rutile germania, +2% uniaxial strain along [001] | rSCAN | m_h* (harmonic average over directions): 1.318 mₑ | strain energy: 5.022 meV atom⁻¹ | uniaxial stress (+ tensile, − compressive): 8.811 GPa